{"formula": "Cu2BaO2", "sg": "I41/amd", "case": "at 9 GPa", "xc": "HSE06 hybrid DFT", "calculated minimum direct energy gap [eV]": 2.770}
{"formula": "PtNa2I2Br4", "sg": "P-1", "xc": "PET-MAD-S 1.6+D3(BJ) (machine-learned potential)", "isotropic shear modulus μ (Hill approximation) [GPa]": 8.10, "Young's modulus (Voigt–Reuss–Hill average) [GPa]": 21.06, "highest Γ-point phonon frequency of the simulation cell [cm^-1]": 218.7, "energy of mixing ΔE_mix (reference states: Na2PtI6 and Na2PtBr6, both in space group R-3) [meV per atom]": 8.313, "VRH Poisson's ratio": 0.299}
{"formula": "ZnNa2SiS2Se2", "sg": "Fmm2", "case": "(010)-plane biaxial strain: +2.4%, cell clamped out of plane", "xc": "PET-OMAD-S (machine-learned potential)", "energy relative to the unstrained structure [meV per atom]": 8.409, "mean in-plane stress σ_∥ (positive = tensile) [GPa]": 2.203}
{"formula": "Lu2YK3Te6", "sg": "C2/m", "xc": "r2SCAN meta-GGA", "mean interatomic distance between lutetium and its 6 nearest neighbouring atoms [Å]": 3.056, "mean interatomic distance between yttrium and its 6 nearest neighbouring atoms [Å]": 3.101}
{"formula": "TiHfBS", "sg": "P63mc", "xc": "MACE-MPA-0 (machine-learned potential)", "min. optical phonon freq. at Γ (imag. as negative) [cm^-1]": 66.32}
{"formula": "La10PN", "sg": "P2/m", "xc": "PET-OMAD-S (machine-learned potential)", "V/N [Å3/atom]": 31.8}
{"formula": "AlGaSrTeSe3", "sg": "Aem2", "xc": "r2SCAN+D3(BJ)-ATM+SOC", "electron effective mass m* [m₀]": 0.34}
{"formula": "MgPb3O4", "sg": "P-43m", "xc": "HISS", "min. optical phonon freq. at Γ (imag. as negative) [cm^-1]": -216.3}